rhombohedral Mg3ZrCu4 (R-3m, rhombohedral) was studied in HSE, where its density of states within about 0.2 eV of the Fermi level equals 0.350 states/eV per atom.
Within GGA-PBEsol, a (0 1 0)-oriented surface of double perovskite La2ZnIrO6 (d_slab = 8.6 Å) is found to have a surface energy of 1.3 J/m².
A (1 1 0)-oriented surface of orthorhombic CoAsO4 (Imma, orthorhombic) (d_slab = 8.0 Å) was studied in HSE, where its theoretical band gap equals 3.6 eV.
Within r²SCAN, a (1 1 0)-oriented surface of tetragonal Sc4ZrCu5 (P4/mmm, tetragonal) (d_slab = 9.0 Å) is found to have a theoretical band gap of 0.0 eV.